[DFT-PBEsol] CsTiSe2 in C2/c (remark: doubtful: the gap is so narrow that the bands may be inverted): hole effective mass (harmonic mean over directions) = 2.905 m_e
[DFT-PBEsol] CuAgAl2STe3 in P1: hole effective mass (harmonic mean over directions) = 0.282 m_e, modulus of rigidity (Hill average) = 22.34 GPa, E_VRH = 59.52 GPa, Γ-point frequency of the computational cell's topmost phonon branch = 389.1 cm-1, alloy formation enthalpy from the C2 parent compounds Cu2Al2STe3 and Ag2Al2STe3 = 5.440 meV per atom, ν_H = 0.332